* supported Nb2 cluster on low-cristobalite SiO₂(101) covered with OSiMe3 at 2.4 groups/nm² and OH at 2.4 groups/nm², not reacted with the substrate: rev-vdW-DF2 (remark: the same calculation in r2SCAN+rVV10 missed its lab check; may include a change of the surface itself; an atom lies within the surface; rests on an intact structure that is metastable against reacting with the surface; the flat form isn't level) energy of the heaped or upright form less the flat-lying form 0.34 eV
* amorphous indium-gallium oxide (2:1 In:Ga), In atom (bonded to 6 O; 3.15 Å from the defect) at an O vacancy holding one H (charge -1; as H on metal; the missing O was bonded to 2 In and 1 Ga; nearest metals Ga at 1.5 Å, In at 2.0 Å, In at 2.6 Å, In at 3.2 Å and Ga at 3.2 Å): r2SCAN (remark: such values missed their lab check, which had only other elements; a learned potential made the glass; it may ionize in a larger cell; metals trap two of the electrons, and in HSE06 such forms are almost never as stable as charge +1) quadrupole coupling C_Q of ¹¹⁵In 264 MHz, field-gradient asymmetry η 0.47
* a single Ga adatom on Au(100): transition-state theory on r2SCAN+rVV10 (remark: this method missed its lab check on barriers) rate per path of hopping in the easiest direction (25 °C) 520 s⁻¹, rate per path of hopping in the easiest direction (100 °C) 51000 s⁻¹, rate per path of hopping in the easiest direction (250 °C) 9.6e+06 s⁻¹, rate per path of hopping in the easiest direction (400 °C) 1.7e+08 s⁻¹
* initially bare In0.5Ga0.5As(110), after adsorbing 12.3 Cl per nm², removal of one surface atom as AsCl3(g), 1.46 nm² cell: r2SCAN+rVV10 (remark: not checked against measurements; a rebuilt layer, which a real surface needn't reach; an upper bound; the alloy is an ordered stand-in) removal energy (at the easiest site found, with any ligands taken from the surface) 2.93 eV
* Ir2 cluster on Al(111), lowest energy found, reactions with the surface allowed: r2SCAN+rVV10 (remark: this method missed its lab check; it reacts with the surface, and a lower structure may well be missing) binding energy per atom against isolated adatoms (positive if bound) 0.28 eV, energy per atom relative to the bulk metal -1.25 eV, binding energy per atom against free atoms (positive if bound) 8.82 eV
* SiH₃CH₃(ads) → CH₃(ads) + SiH₃(ads) on TaSi₂(101̄2) (Si termination, Si precoverage 11.8 nm⁻²), 1.53 nm² of surface per periodic cell: rev-vdW-DF2 (remark: this method missed its lab check on clean surfaces' barriers) activation barrier from the adsorbed reactant 1.55 eV, reverse activation barrier from the separately adsorbed products 2.66 eV, energy of the transition state relative to the gas-phase reactant 1.14 eV
* Si₂H₆* + F* → SiH₃SiH₂* + HF* on Si-terminated tetragonal WSi₂(112) at a precoverage of 14.5 F/nm², 1.24 nm² of surface per periodic cell: RPBE//rev-vdW-DF2 (remark: the surface itself rearranges; the layer rearranges into a lower form than its reference; the layer has a lower arrangement that the search missed; the layer rearranges into a higher form than its reference, and a lower one may exist; may include a further rebuilding of the surface) activation barrier from the separately adsorbed reactants 2.72 eV
* N₂O* dissociation to NO* + N* on CH₂CHCHCH₂/Mo(110) with 1.8 CH₂CHCHCH₂ species/nm², 1.12 nm² of surface per periodic cell: harmonic transition-state theory on rev-vdW-DF2 (remark: this method missed its lab check on clean surfaces' barriers; the layer rearranges into a higher form than its reference, and a lower one may exist; an adsorbed state may be short-lived; it may split as it lands; the layer has a lower arrangement that the search missed) log10 of the forward rate constant in s⁻¹ (200 °C) 8.6, log10 of the forward rate constant in s⁻¹ (300 °C) 9.4, log10 of the forward rate constant in s⁻¹ (400 °C) 9.9
* C6H8 (1,3-cyclohexadiene) adsorbed on Rh(111) precovered by 3.0 CH₂CHCH₂ per nm², 1.01 nm² cell, chd: 1,3-cyclohexadiene: rev-vdW-DF2 (remark: the layer rearranges into a higher form than its reference, and a lower one may exist) net Bader charge on the adsorbate -0.25 e, work function change on adsorption -0.23 eV, highest harmonic wavenumber of the adsorbate 3061 cm-1
* decomposition of adsorbed TiCl₄ to adsorbed TiCl₃ and adsorbed Cl on silicon-terminated C54 TiSi₂(111) with 17.6 preadsorbed hydrogen atoms per square nanometer, 1.36 nm² of surface per periodic cell: rev-vdW-DF2 (remark: this method missed its lab check on clean surfaces' barriers; the surface itself rearranges; the layer has a lower arrangement that the search missed; the barrier may be too high, as the path starts above the reactants' lowest state; the search may have missed a lower arrangement of the layer; may include a further rebuilding of the surface) activation barrier from the adsorbed reactant 0.79 eV
* ZnSe (zinc selenide), indium-hydrogen pair (In_Zn–Hᵢ), charge 0, C3v symmetry, atom: the defect's H, with 1 In as neighbours: r2SCAN single-atom (Einstein) wavenumber (stiffest axis, with all other atoms held) 1512 cm-1, single-atom (Einstein) wavenumber (middle axis, with all other atoms held) 683 cm-1, single-atom (Einstein) wavenumber (softest axis, with all other atoms held) 683 cm-1
* lone O₂ molecule on free-standing 2D h-BN with a tetravacancy of one N and its three neighbours, the pore rim of 6 atoms each carrying one H: HSE06-D3(BJ) on r2SCAN+rVV10 geometries (remark: r2SCAN+rVV10 missed its lab check on the few such cases measured; partly strain, at r2SCAN+rVV10's lattice constant) energy relative to the free gas (at the transition state for passing through) 1.11 eV, barrier to pass through the sheet from its physisorption well 1.22 eV
* amorphous In-Ga-Zn oxide (In:Ga:Zn = 10:1:1), O atom (bonded to 4 In at 2.14 to 2.26 Å), defect-free, quenched sample 7: r2SCAN (remark: such values missed their lab check; a learned potential made the glass) quadrupole coupling C_Q of ¹⁷O 2.73 MHz, field-gradient asymmetry η 0.25
* third transition state in the aqueous cleavage of the Si-O bond of Si(OSiH3)(OH)2-OH (a cluster model of SiO2) by F⁻ with NH4⁺, 3 further explicit waters, etchant at 1 mol/L, its parts already together, associative path; at this point: Si-O breaks and H transfer: B3LYP-D4/C-PCM Si-O distance (bond to the leaving group) 2.194 Å, magnitude of the imaginary frequency 110 cm-1
* hafnon (HfO₄Si), fluorine-lanthanum pair (F_O–La_Hf), charge -1, spin 1/2, about Cs symmetry, nucleus: Hf with 7 O at 2.07 to 2.22 Å and 1 F at 2.37 Å, 3.31 Å from the atom with the most spin: HSE06 (remark: this charge is never the stable one; the isotropic part lacks core polarization) isotropic ¹⁷⁷Hf hyperfine coupling a 13.3 MHz, axial ¹⁷⁷Hf hyperfine coupling b (A∥ = a + 2b) 1.17 MHz
* bare (1̄11)-oriented monoclinic HfO₂ surface, ordered monolayer of the carboxylic acid C8H8O2 (R-COOH → RCOO* + H*, R = benzyl, H* on a surface anion), molecules packed at 2.29 per nm², 1 to a cell: rev-vdW-DF2 (remark: this kind of calculation missed its lab check) monolayer thickness (from the uncoated surface's top atom to the molecules', not counting H) 3.4 Å
* Si₃N₄ film on the Si(001) substrate, interstitial H (charge +1; 4.2 Å into the amorphous Si3N4 from the interface; nearest its centre are H at 0.0 Å, N at 1.0 Å and N at 2.1 Å) in a stack: PBEsol on HSE06 geometries (remark: atoms' shifts narrowly missed their lab check; one small model of the interface) initial-state N 1s binding-energy shift caused by the defect (one atom 1.0 Å from the defect's centre) 0.21 eV, initial-state N 1s binding-energy shift caused by the defect (one atom 2.1 Å from the defect's centre) 0.65 eV, initial-state Si 2p binding-energy shift caused by the defect (one atom 2.4 Å from the defect's centre, the lower in value of 2 sorts there) 0.22 eV, initial-state Si 2p binding-energy shift caused by the defect (one atom 2.4 Å from the defect's centre, the higher in value of 2 sorts there) 0.35 eV, initial-state N 1s binding-energy shift caused by the defect (one atom 2.5 Å from the defect's centre) 0.43 eV, initial-state Si 2p binding-energy shift caused by the defect (one atom 2.8 Å from the defect's centre, the 3rd highest in value of 3 sorts there) 0.34 eV
* diamond cubic Si (Fd-3m), Ga on Si's site next to S on Si's site, charge 0, spin 1/2, about C3v symmetry, nucleus: Si with 3 Si at 2.35 Å and 1 S at 2.39 Å, with the most spin, mean of 3 alike: HSE06 (remark: probably depends on the cell's size; the isotropic part lacks core polarization) principal ²⁹Si hyperfine value (smallest in size) -20.7 MHz, principal ²⁹Si hyperfine value (middle in size) -20.8 MHz, principal ²⁹Si hyperfine value (largest in size) -53.9 MHz
* gas-phase dissociative electron attachment e⁻ + TePh2 → TePh⁻ + Ph: r2SCAN-D4//ωB97X-D3(BJ) (remark: not checked against measurements) thermochemical threshold energy at 0 K 0.41 eV
* amorphous In-Ga-Zn oxide (In:Ga:Zn = 2:1:2), H atom (of a hydroxyl; nearest O at 0.992 and 1.73 Å; its O has Zn at 1.92 Å (which has 4 O), In at 2.46 Å (4 O), In at 2.59 Å (6 O)) at interstitial H (charge -1; as a hydroxyl; nearest metals Zn at 2.5 Å, In at 2.8 Å, In at 3.0 Å, In at 3.1 Å and Zn at 3.2 Å): LAK on r2SCAN geometries (remark: such values missed their lab check, which had only other elements; a learned potential made the glass; metals trap two of the electrons, and in HSE06 such forms are almost never as stable as charge +1) quadrupole coupling C_Q of ²H 0.214 MHz, field-gradient asymmetry η 0.05
* ZrSiO4 (I41/amd), vacancy of Si, net spin 2 μB at charge 0 and 1 μB at charge -1: r2SCAN (remark: the same atoms are lower as another defect; such values missed their lab check) relaxation energy (charge 0, from the geometry of charge -1) 1.03 eV, Huang Rhys factor (charge 0, from the geometry of charge -1) 26, effective phonon energy (charge 0, along the 0/-1 configuration coordinate) 32 meV, relaxation energy (charge -1, from the geometry of charge 0) 1.37 eV, Huang Rhys factor (charge -1, from the geometry of charge 0) 33, effective phonon energy (charge -1, along the 0/-1 configuration coordinate) 36 meV
* β-Si3N4 (P63/m), Ir on Si's site, charge -1, spin 1, about Cs symmetry: r2SCAN on HSE06 geometries (remark: the ground state is unsure) net spin on all the Ir atoms 1.16 electrons, net spin on all the N atoms 0.70 electrons, net spin on all the Si atoms 0.14 electrons
* aqueous-phase rupture of the Si–O linkage in Si(OSiH₃)₂(OH)-OH, a cluster mimicking SiO₂, by HF₂⁻ in the presence of NH₄⁺, associative mechanism, not the lowest pathway located, 3 additional explicit waters, preformed etchant complex at 1 mol/L: ωB97M-V/C-PCM//B3LYP-D4 (remark: this method missed its lab check) Gibbs energy barrier at 25 °C (largest rise from the reactants or any minimum reached first) 67.3 kJ/mol
* shorted thin-film capacitor of wurtzite-structured Al₀.₆₇Sc₀.₃₃N(0001) with Ti-terminated TiN(111) as top and bottom electrodes, 8 cation planes thick, ordered alloy with zigzag chains of the rarer cation, rock-salt TiN strained to fit the film, single domain, with Y in place of all the outermost cations at its top interface, polarized away from the top interface: TASK on r2SCAN+rVV10 geometries (remark: not checked against measurements; the electrode is strained by up to 5.6%; carriers spilled into the film in r2SCAN+rVV10, so barriers and fields reflect a pinned band edge, not the interface) out-of-plane electric field in the film (negative if it opposes the polarization) 16.8 MV/cm
* isolated Ag adatom on clean wurtzite ZnO(101̄0): transition-state theory on HSE06//r2SCAN+rVV10 with r2SCAN+rVV10's prefactor (remark: the same calculation in r2SCAN+rVV10 missed its lab check on barriers) rate per path of hopping in the second easiest direction (25 °C) 270000 s⁻¹, rate per path of hopping in the second easiest direction (100 °C) 6.1e+06 s⁻¹, rate per path of hopping in the second easiest direction (250 °C) 2.1e+08 s⁻¹, rate per path of hopping in the second easiest direction (400 °C) 1.5e+09 s⁻¹
* cubic CaO (calcium oxide) (#225): PBEsol lattice constant a 4.764 Å
* Hf(NH)Br(ads) → HfBr(ads) + NH(ads) on mixed-terminated (Hf/N) HfN(100): harmonic transition-state theory on RPBE//rev-vdW-DF2 log10 of the forward rate constant in s⁻¹ (200 °C) -15.5, log10 of the forward rate constant in s⁻¹ (300 °C) -10.5, log10 of the forward rate constant in s⁻¹ (400 °C) -6.9, log10 of the backward rate constant in s⁻¹ (300 °C, per site at unit coverages) 8.0
* amorphous multicomponent oxide with In, Ga and Zn cations in a mole ratio of 2:3:1, O atom (bonded to 3 In and 1 Zn; 2.75 Å from the defect) at an O vacancy holding one H (charge -1; as H on metal; the missing O was bonded to 1 In, 1 Ga and 2 Zn; nearest metals Zn at 1.8 Å, Zn at 1.9 Å, Ga at 2.1 Å, In at 2.4 Å and In at 3.4 Å): r2SCAN (remark: such values missed their lab check; a learned potential made the glass; metals trap two of the electrons, and in HSE06 such forms are almost never as stable as charge +1) quadrupole coupling C_Q of ¹⁷O -1.29 MHz, field-gradient asymmetry η 0.84
* rhombohedral ZnInGaO₄ (zinc indium gallium oxide) (#160), substitutional iron on the indium site (Fe_In), ordered configuration, charge state 0, spin S = 5/2, n_def = 1 × 10²⁰ cm⁻³: PBEsol (partly with r2SCAN force constants) + T-matrix and Boltzmann transport (remark: the same calculation in r2SCAN missed its lab check; leaves out scattering by the defect's spin or reorientation; the real, disordered material conducts heat much less well) lattice thermal conductivity at 300 K (along c) 16.1 W/(m K)
* hydroxylated monoclinic ZrO2(-111), with 4.5 bridging OH per nm², ordered monolayer of the silanetriol C6H8O3Si (O-H* + R-Si(OH)3 → O-Si(OH)2R* + H2O, R = phenyl), 2.25 molecules per nm², 1 per cell: r2SCAN+rVV10 on rev-vdW-DF2 geometries (remark: this kind of calculation missed its lab check; such changes were mostly too negative; the silanes aren't cross-linked; protons moved, so the layer isn't quite the equation's product; includes a rearrangement of the surface) change in work function on coating (the step in the vacuum level, with no band bending) -0.59 eV
* tetragonal (P42/nmc) Hf0.5Zr0.5O2 with Ho on 12.5% of the cation sites and compensating vacancies on 3.12% of the O sites, stress-free, one quasi-random Hf14Zr14Ho4O62 cell: r2SCAN+rVV10 mean Born effective charge of Ho 3.99 e, mean Born effective charge of Hf 5.23 e, mean Born effective charge of Zr 5.35 e, mean Born effective charge of O -2.65 e
* interstitial hydrogen in amorphous indium aluminum zinc oxide (In:Al:Zn = 3:1:2), 154-atom cell, configuration 3: HSE06 (remark: a learned potential made the glass; not checked against measurements; the RPA puts such levels lower in energy) transition level below conduction band (+1/-1, between each charge's most stable site, counting only the hydride at -1) -1.00 eV, transition level below conduction band (+1/-1, between each charge's most stable site) -0.73 eV